First-principles data

compound	space group	system	theory	remark	result
single W adatom on Rh(111) with both in-plane lattice constants reduced by 3%	-	-	DFT-PBEsol	-	shortest interatomic distance to Rh at the top of the lowest hopping barrier 2.26 Å; transition-state height above the clean surface's topmost atom, for the lowest-barrier hop 1.75 Å; Bader charge at the transition state for the most favourable hop 0.72 e; absolute Hirshfeld spin moment of the adatom at the saddle point of the easiest hop 0.00 μB
amorphous oxide of In and Zn in the atomic ratio 5:1	-	Zn atom (bonded to 4 O; 2.70 Å from the defect) at an O vacancy holding one H (charge +1; as H on metal; the missing O was bonded to 2 In and 2 Zn; nearest metals Zn at 1.9 Å, In at 2.2 Å, In at 2.3 Å, Zn at 2.7 Å and In at 3.8 Å)	LAK on r2SCAN geometries	such values missed their lab check; a learned potential made the glass	C_Q (e²qQ/h) of ⁶⁷Zn 36.1 MHz
monoclinic hafnia	-	Ta-Ca pair (Ta_Hf–Ca_Hf), lowest-energy configuration for each charge state	DD-r2SCAN	the pair may not be bound; the supercell may bias an open shell's anisotropy; not checked against measurements	biaxial strain coefficient of the formation energy ((001) plane, tensile strain positive) in charge state -3, Fermi energy at the valence-band maximum -252 meV/%; strain sensitivity of the charged-state formation energy at the VBM, q = -3, uniaxial tensile stress along [100], signed per unit tensile strain -201 meV/%
uncovered (110) face of tungsten	-	C atom (in CH3; bonded to 3 H, and to 3 W of the surface) of reacted Pt(MeCp)Me3 (split into C8H13Pt (on W) and CH3 (on W)), surface coverage 0.88 nm⁻²	RPBE ΔSCF on r2SCAN+rVV10 geometries	not checked against measurements; other products may be lower	C 1s BE shift (adsorbate-free surface WF added, ref. C bonded to 3 H and Pt in MeCpPtMe3 gas) -0.38 eV
gaseous NiMe2(cod)	-	name: (1,5-cyclooctadiene)dimethylnickel	B2GP-PLYP-D3(BJ)//ωB97X-D3(BJ)	not checked against measurements; the double hybrid and the other functionals disagree; spin-contaminated	vertical ionization energy 7.72 eV; electron affinity (adiabatic) -0.51 eV
formation of SiH2Cl* and H* from SiH3Cl* on the Ni/Si-terminated NiSi(111) slab with Ni preadsorbed at an areal density of 7.8 nm⁻²	-	cell cross-section 1.16 nm^2	r2SCAN+rVV10//rev-vdW-DF2	the same calculation in rev-vdW-DF2 missed its lab check on clean surfaces' barriers; an adsorbed state may be short-lived; the saddle is mainly another motion than the bond's breaking	E_a of the reverse step, with the products adsorbed apart as the reference 1.05 eV
Ga(C2H5)(NH2)2 + NH3 → Ga(NH2)3 + C2H6 (gas-phase protonolysis)	-	-	PW6B95-D3(BJ)//ωB97X-D3(BJ)	the same calculation in ωB97M-V missed its lab check on activation energies	Δ‡H at 298 K (singlet PES, referenced to separated reactants) 107.4 kJ/mol
amorphous multicomponent oxide with In, Ga and Zn cations in a mole ratio of 2:3:1	-	H atom (neighbours Ga at 1.62 Å (which has 3 O), In at 2.08 Å (5 O); nearest O at 2.61 and 2.65 Å) at an O vacancy with one H 3.4 Å away (charge -1; as H on metal; the missing O was bonded to 2 In, 1 Ga and 1 Zn; the metals nearest to the vacant site are In at 1.5 Å, In at 1.8 Å, In at 2.6 Å, In at 2.8 Å and Ga at 3.4 Å)	DFT-r2SCAN	such values missed their lab check, which had only other elements; a learned potential made the glass; metals trap two of the electrons, and in HSE06 such forms are almost never as stable as charge +1	²H quadrupole coupling C_Q (eQV_zz/h) 0.078 MHz; η_Q 0.10
4H-SiC	P63mc	Ge on Si's site next to Mg on Si's site, on the hexagonal site of Si and the quasi-cubic site of Si, net spin 1 μB at charge -1 and 0 μB at charge -2	DD-r2SCAN	the pair isn't bound at some charges; from an extrapolated curve; such barriers missed their lab check, and real ones can be far lower	hole capture barrier E_b (classical, CCD, initial charge state q = -2) 0.94 eV
hydroxylated β-Ga2O3(010), with 5.8 terminal OH and 5.8 bridging OH per nm²	-	reaction O-H* + Ta(NMe2)5 → O-Ta(NMe2)4* + HNMe2 (first ligand exchange), 1.37 nm² cell	transition-state theory on ωB97M-V//r2SCAN+rVV10	r2SCAN+rVV10 missed its lab check on barriers	log₁₀ of the first-order rate constant for reaction from the adsorbed state, in s⁻¹, at 100 °C 6.6; log₁₀ of the first-order rate constant for reaction from the adsorbed state, in s⁻¹, at 200 °C 7.7; log₁₀ of the first-order rate constant for reaction from the adsorbed state, in s⁻¹, at 300 °C 8.5; log₁₀ of the first-order rate constant for reaction from the adsorbed state, in s⁻¹, at 400 °C 9.0
hydroxylated α-Al2O3(0001), with 15.3 bridging OH per nm²	-	reaction O-WF5* + H2O → O-WF4(OH)* + HF (co-reactant's ligand exchange; following O-H* + WF6 → O-WF5* + HF; the grafted W is bonded to one O of the surface), 1.37 nm² cell	transition-state theory on rev-vdW-DF2//r2SCAN+rVV10	r2SCAN+rVV10 missed its lab check on barriers	base-10 logarithm of the forward reaction rate (s⁻¹ per vacant site) for the gaseous reactant at 1 Torr and 100 °C -2.5; base-10 logarithm of the forward reaction rate (s⁻¹ per vacant site) for the gaseous reactant at 1 Torr and 200 °C -1.8; base-10 logarithm of the forward reaction rate (s⁻¹ per vacant site) for the gaseous reactant at 1 Torr and 300 °C -1.4; base-10 logarithm of the forward reaction rate (s⁻¹ per vacant site) for the gaseous reactant at 1 Torr and 400 °C -1.0; log10 of the first-order rate constant in s⁻¹ for barrier crossing from the adsorbed state at 100 °C -0.5; log10 of the first-order rate constant in s⁻¹ for barrier crossing from the adsorbed state at 200 °C 1.9
alpha-gallium(III) nitride	-	Mg-In pair (Mg_Ga–In_Ga), charge 0, spin 1/2, about C1 symmetry, nucleus: Ga with 4 N at 1.91 to 1.96 Å, 1.91 Å from the atom with the most spin, the 2nd highest in isotropic coupling's size of 3 such	PBEsol on HSE06 geometries	may not be the lowest state of this charge; the cell is far too small for this state; not a gapped ground state in this method; sensitive to the k-mesh; the isotropic part lacks core polarization	A_iso(⁶⁹Ga) -18.5 MHz; b(⁶⁹Ga) (axial hf term, A∥ = a + 2b) 0.89 MHz
single adatom of Mo on Ta(110) with one quarter of its top-layer sites taken by Bi	-	-	DFT-PBEsol	not checked against measurements; the adatom is metastable, as it's lower once it enters or rearranges the surface; it may sink or react before it hops; the adatom is partly embedded, or the surface buckles under it; the added element's arrangement is assumed	E_exch, barrier for swapping with a top-layer atom 0.381 eV
copper (110) (clean starting surface, added nitrogen coverage 5.6 nm⁻²)	-	recoil ejection of N from the surface, outermost N atom with 4 N-Cu bonds to the surface, 5.747 eV recoil along the outward surface normal, 0.72 nm² cell, 0 K, single trajectory	r2SCAN molecular dynamics	-	attractive force drawing N back to the surface after 104.04 fs 0.12 eV/Å
Si(100)(2×1) with 0.5 ML NH2 and 0.5 ML H paired on each dimer, with NH2 confined to one side of the row	-	C atom (in C5H2F6O2; bonded to H and 2 C) of reacted hexafluoroacetylacetone (enol) (inserted into a surface Si-Si bond), surface coverage 0.85 nm⁻²	PBEsol ΔSCF on r2SCAN+rVV10 geometries	its lab check passed, but had no case like this; other products may be lower	C 1s BE (vs. E_vac of the adsorbate-free surface, one-point calibration to experiment) 289.13 eV
SiO2(101) (α-cristobalite, 4.9 single silanols/nm²)	-	band of the bend of OH bonded to Hf and Si (mixed with the Hf-O stretch of OH bonded to Hf; the lower in wavenumber of 2 such; one mode per cell) at the reacting site after the step Hf-O-H* + InMe3 → Hf-O-InMe2* + CH4 (earlier: HfCl4 binds at O-H and loses Cl as HCl, then H2O replaces the grafted group's Cl with OH, releasing HCl (three times)), supercell cross-section 1.6 nm²	rev-vdW-DF2	such values missed their lab check in r2SCAN+rVV10; the product may have lower forms; less sure, as it couples to atoms that were held	ω_harm 538 cm⁻¹
amorphous In-Ga-Zn oxide (In:Ga:Zn = 1:3:2)	-	O atom (bonded to 1 In, 1 Ga and 1 Zn; 3.98 Å from the defect) at interstitial H (charge -1; as H on metal; nearest metals Zn at 1.6 Å, Ga at 1.9 Å, Ga at 2.7 Å, Zn at 2.7 Å and Zn at 3.6 Å)	LAK on r2SCAN geometries	such values missed their lab check; a learned potential made the glass; usually not the lowest form at this charge	¹⁷O quadrupolar coupling constant C_Q 4.57 MHz
amorphous multicomponent oxide with In, Ga and Zn cations in a mole ratio of 2:1:3	-	In atom (neighbours O at 2.12, 2.17, 2.18 and 2.29 Å; H at 1.82 Å; nearest metal Zn at 2.99 Å; 1.82 Å from the defect) at an O vacancy holding two H (charge 0; as two H on metals; the missing O was bonded to 3 In and 1 Zn; nearest metals In at 2.0 Å, Zn at 2.3 Å, In at 2.5 Å, In at 2.5 Å and Zn at 2.6 Å)	DFT-r2SCAN	such values missed their lab check, which had only other elements; a learned potential made the glass	¹¹⁵In nuclear quadrupole coupling constant (C_Q) 212 MHz; η_Q 0.84
InGaZnO4 (amorphous, quench rate = 270 K/ps)	-	O atom (neighbours Ga at 1.82 Å (which has 5 O), Ga at 1.94 Å (5 O), In at 2.18 Å (6 O)), defect-free melt-quenched model 5, after rearrangement to a lower-energy configuration, 1 eV broadening, energies calibrated against the measured peak of ZnO	r2SCAN with a full core hole	not checked against measurements; a learned potential made the glass	maximum cross-section σ_max of the 1st of 2 O K-edge absorption peaks 0.99 Mb; oxygen K-edge photoabsorption cross section at peak 2 of 2 0.78 Mb
dissociation of adsorbed NiCl into adsorbed Ni and Cl on Al-terminated NiAl(100)	-	-	RPBE//rev-vdW-DF2	this method puts whole depositions too far uphill	reaction energy relative to isolated adsorbed species, without coadsorbate interactions -0.04 eV
post-reaction complex for the gas-phase silyl transfer SnCl2 + Si2Cl6 → Sn(SiCl3)Cl + SiCl4	-	multiplicity: singlet	PBE0-D3(BJ)//ωB97X-D3(BJ)	not checked against measurements	enthalpy minus the summed enthalpies of the isolated reactants, all at 298 K 7.1 kJ/mol
gas-phase dissociative ionization e⁻ + V(tBu)Cl3 → V(tBu)Cl2 + Cl⁺ + 2 e⁻	-	-	ωB97M-V//ωB97X-D3(BJ)	not checked against measurements	minimum energy thermochemically required for the reaction at 0 K 16.31 eV
orthorhombic (Pca2_1) Hf0.5Zr0.5O2(001) ferroelectric capacitor with W(110) electrodes at zero bias	-	8 cation planes thick, ordered alloy, bcc W strained to fit the film, abrupt single-domain model, polarization counted from cubic fluorite, with 1/6 O added for each outermost cation at its top interface, at the bottom electrode	LDA on r2SCAN+rVV10 geometries	the same calculation in r2SCAN+rVV10 missed its lab check; includes any change in the interface's bonding	ΔΦ_B for electrons (P away from electrode − P toward electrode) -0.41 eV
zinc-blende GaAs	F-43m	interstitial Ru, net spin 1 μB at charge +1 and 2 μB at charge 0	r2SCAN + one-dimensional multiphonon theory with HSE06 coupling	the carrier changes its orbital on the way; from an extrapolated curve; other routes probably dominate; such values missed their lab check badly, and real capture can be far faster	direct non-radiative multiphonon capture cross-section for holes at room temperature, defect initially in charge state 0 1.7e-19 cm²
uncovered (110) surface of GeO2 with the rutile structure	-	ordered monolayer of the carboxylic acid C13H26O2 (R-COOH → RCOO* + H*, R = dodecyl, H* on a surface anion), coverage 2.8 molecules nm⁻², 1 per surface cell	rev-vdW-DF2	this kind of calculation missed its lab check; sensitive to the slab's thickness	monolayer thickness (top atom of the uncoated surface to top atom of the molecules, excluding H) 9.8 Å
HZO	Pc	Sc-C pair (Sc_Hf–C_O), polar orthorhombic phase, Hf and Zr in alternate (001) planes, charge +2, spin 1/2, on the O site with 1 Hf and 2 Zr at a mean 2.11 Å, about C1 symmetry, nucleus: O with 1 C at 1.41 Å, 2 Zr at 2.19 to 2.35 Å and 1 Hf at 2.25 Å, 1.41 Å from the atom with the most spin	DFT-HSE06	-	isotropic hyperfine parameter a for ¹⁷O -7.05 MHz; axial component of the ¹⁷O hyperfine tensor, (A∥ − A_iso)/2 -11.1 MHz; C_Q(¹⁷O) -6.47 MHz; quadrupolar asymmetry parameter η_Q 0.15; integrated spin magnetization in the atom's Voronoi volume 0.064 electrons; PAW-sphere s spin population of the atom 0.001 electrons
tantalum disilicide	P6_222	C40-type structure, tensile axis [10-10], uniaxial stress state	RPBE	-	true tensile stress σ at ε = 15% 22.8 GPa; true tensile stress σ at ε = 17.5% 22.5 GPa; true tensile stress σ at ε = 20% 21.0 GPa
antipolar orthorhombic (Pbca) ZrO2 with Al on 12.5% of the cation sites and compensating vacancies on 3.12% of the O sites, with the dopants filling adjacent cation planes in turn, normal to the polar phase's a axis	-	unstrained Zr28Al4O62 supercell	r2SCAN+rVV10	-	volume per cation 32.94 Å^3
magnesia	Fm-3m	vacant Mg lattice site, defect charge of -2	HSE06 (partly with r2SCAN force constants) + T-matrix	not checked against measurements; the defect's scattering is probably a little low; a charged defect's resonance can depend on the cell's size; the change in the bonds probably reaches beyond the atoms calculated; a lower structure may have been missed; this charge state may not be the stable one	lowest phonon scattering resonance frequency (sharp or broad) from phase-shift analysis 7.5 THz
Ge(111) with every top Ge atom bearing a single Br	-	etch step (*Ge)3GeBr + MeOH(g) → (*Ge)3Ge(OCH3) + HBr(g) (MeOH replacing Br), 1.25 nm^2 surface supercell	r2SCAN+rVV10	other bonds change too	product-state length of the new Ge-O bond 1.77 Å
atomic H adsorbed on Ru(0001) precovered with 1.9 Me-amd per nm²	-	1.59 nm² cell, Me-amd: N,N'-dimethylacetamidinate	RPBE//rev-vdW-DF2	the same calculation in rev-vdW-DF2 missed its lab check on clean surfaces; the clean surface's cell may differ in width	change in adsorbate binding energy from the clean surface (positive = weakened, negative = strengthened) -0.13 eV
reaction H2* → 2 H* on Ni-terminated δ-Ni2Si(100) (axes b < a < c) precovered with 13.4 Si per nm²	-	cell cross-section 1.05 nm^2	RPBE//rev-vdW-DF2	-	E_TS − E_IS, with the adsorbed reactant as initial state 0.82 eV; energy of the activated complex relative to the reactant in the gas phase 0.85 eV